ordered Zr0.75Ti0.25Sb (space group P-6m2), P-6m2 atomic arrangement with 50% mixed pairs by MACE-MPA-0 (machine-learned potential) → B_0 93 GPa